DFT results

- a free-standing (011) film of 8 cation layers cut from polar orthorhombic (Pca21) ZrO2, polar axis c, at -3% biaxial strain, bare: r²SCAN+rVV10 (remark: not checked against measurements; includes the effect of the field from its faces' net charge; it may have no barrier to the lower form; only metastable) excess stress per face along the cell's 5.12 Å edge (positive if tensile) 0.61 N/m, excess stress per face perpendicular to the cell's 5.12 Å edge (positive if tensile) 5.03 N/m, magnitude of the shear excess stress per face along the cell's 5.12 Å edge 0.82 N/m